compound & space group & functional & density of states within about 0.4 eV of the Fermi level [states/eV per atom] \\
\hline
Sr4Zn & I4/mmm & HSE06 & 0.900 \\